Simulation summary

Compound & Space group & Case & Functional & Remark & Result \\
\hline
ScWMoO6 & P-31c & - & r2SCAN+U & - & E_hull 51 meV per atom \\
Pb2InGeS5 & Cmc21 & - & r2SCAN & - & density of states at the Fermi level with spin-orbit coupling 0.17 per eV per atom \\
trigonal Y2O2S & - & chromium atom occupying an yttrium lattice site (Cr_Y) & r2SCAN with HSE06 band edges & - & double acceptor level (-2/-1) below Ec 0.18 eV \\
Bi7Nb3O18 & P1 & titanium atom occupying a niobium lattice site (Ti_Nb), 1a site at x = 0.43, y = 0.96, z = 0.41, growth conditions giving the lowest defect formation energy & r2SCAN with HSE06 band edges & - & E_form (EF at midgap) 0.13 eV \\
LiHgPS4 & I-4 & - & r2SCAN & - & 298 K rms displacement ⟨u_c²⟩^(1/2) of lithium atoms 0.184 Å; rms vibrational amplitude of lithium in a direction perpendicular to c at 298 K 0.156 Å; 298 K rms displacement ⟨u_c²⟩^(1/2) of mercury atoms 0.184 Å; rms vibrational amplitude of mercury in a direction perpendicular to c at 298 K 0.168 Å; 298 K rms displacement ⟨u_c²⟩^(1/2) of phosphorus atoms 0.112 Å; rms vibrational amplitude of phosphorus in a direction perpendicular to c at 298 K 0.114 Å \\
V4Ga3Al2 & C2/m & - & r2SCAN & - & E_hull 77 meV per atom \\
Ag4AuGa3 & I4/mmm & - & r2SCAN & - & electric field gradient (EFG) Vzz at gold nuclei -7.37 ×10²¹ V/m²; EFG asymmetry parameter η at the Au site 0.00; size of the Au NMR quadrupolar coupling CQ 97.5 MHz; max. NQR freq. (Au) 48.8 MHz \\
amorphous La2Si2O7 & - & interstitial Cu, mean over sites & HSE06 & this method missed its lab check; a learned potential made the glass; only 1 of 6 sites gave a value & vertical trap level above the valence band edge for q = +3 → +2 1.53 eV; Ec − E_vert(+3→+2) 4.37 eV; vertical trap level above the valence band edge for q = +2 → +3 -1.03 eV; Ec − E_vert(+2→+3) 6.92 eV \\
Na2Ni2TiS4 & C2/m & - & r2SCAN & - & T_Curie 202 K; θCW 256 K; spin wave stiffness D 356 meV Å²; exchange stiffness 1.6 pJ/m \\
RhSi2O(PO4)3 & P321 & at 600 kelvin & r2SCAN & - & four-phonon share of heat-carrying phonon scattering in per cent 26; coherence contribution to lattice thermal conductivity in percent 52 \\
hexagonal BN(0001)/SiO2(101) [I-42d] heterointerface & - & - & r2SCAN+rVV10 with HSE06 band edges & - & valence band lineup (BN measured from SiO2) 3.51 eV; conduction band lineup (BN measured from SiO2) 1.18 eV \\
SrLaIr2Ga2 & P-3m1 & - & r2SCAN & - & electric field gradient (EFG) Vzz at iridium nuclei 22.1 ×10²¹ V/m²; EFG asymmetry parameter η at the Ir site 0.00; size of the Ir NMR quadrupolar coupling CQ 436 MHz; max. NQR freq. (Ir) 218 MHz \\